At the r2SCAN level, NbIr2Co in Amm2 shows an elastic Debye temperature of 443.9 K.